DFT-r2SCAN run on trigonal Ag2ZrP2O8 [P-3] finished: E(VB) − E(VB−1) = 0.00 eV
DFT-r2SCAN run on monoclinic CaSiO3 [C2/m] finished: E(VB) − E(VB−1) = 0.01 eV
r2SCAN+rVV10 run on tetragonal YRbSe4 [P4/nbm] finished: E(VB) − E(VB−1) = 0.72 eV
r2SCAN+rVV10 run on monoclinic SrSeS2 [C2/c] finished: E(VB) − E(VB−1) = 0.00 eV
r2SCAN+rVV10 run on monoclinic SmPr2K3Se6 [C2/m] finished: E(VB) − E(VB−1) = 0.00 eV
r2SCAN+rVV10 run on monoclinic ScCu2YTe4 [P2/m] finished: E(VB) − E(VB−1) = 0.08 eV
DFT-r2SCAN run on tetragonal Re4Ge7 [P-4c2] finished: E(VB) − E(VB−1) = 0.00 eV
DFT-r2SCAN run on Ag2Zn2TeO6 [C2/m] finished: E(VB) − E(VB−1) = 0.78 eV